DFT results

DFT-r2SCAN predicts that the (010) surface plane of Rh3Ir2 in P21/m (5.7 Å thick layer) has a work function of 5.1 eV.

DFT-r2SCAN gives the (110) surface plane of SnAgMg in F-43m (4.6 Å thick layer) a work function of 4.2 eV.

HISS gives the (100) surface of Ni6SiS2 in I4mm (6.9 Å film) a work function of 5.0 eV.

DFT-HSE06 gives a slab cut parallel to the (001) plane of Ru6WTi5 (≈13-Å-thick layer, film plane {110} in the underlying cubic frame, outermost Ru exchanged for Al) (remark: doubtful: this k-mesh is coarse for a metal) a work function of 4.6 eV.